First-principles data

fluorite-type O2Sn (space group Fm-3m, #225); PBEsol; energy per atom referenced to the Pnma structure 92.87 meV/atom
Ca2O4Si (space group C2/c, #15); WC (remark: doubtful: it includes the strain energy of another functional's geometry); energy per atom referenced to the Pnma structure 51.77 meV/atom
AgTeTl (space group P4/nmm, #129); r2SCAN+SOC (remark: doubtful: it includes the strain energy of another functional's geometry); energy per atom referenced to the Pnma structure 8.96 meV/atom
PW (space group P63/mmc, #194), starting from the wurtzite structure; PET-OMAD-S (machine-learned potential); energy per atom referenced to the Pnma structure 657.4 meV/atom
cubic O2Zr (space group Fm-3m, #225); r2SCAN+D3(BJ); energy per atom referenced to the Pnma structure -21.64 meV/atom
Ni2In-type CaH2 (space group P63/mmc, #194), starting from the P63/mmc structure; PBEsol+D3; energy per atom referenced to the Pnma structure 36.25 meV/atom
LaYO3 (space group P21/m); PET-MAD-S 1.6 (machine-learned potential); energy per atom referenced to the Pnma structure 82.40 meV/atom